DFT results

Pd at the (20-21)[1-210] symmetric tilt grain boundary in hcp Ru, substituting for Ru 2.2 Å from the boundary plane, one solute atom per 0.72 nm² by DFT-r2SCAN (remark: this method missed its lab check) → segregation energy from a substitutional site in bulk Ru (negative if bound) -0.14 eV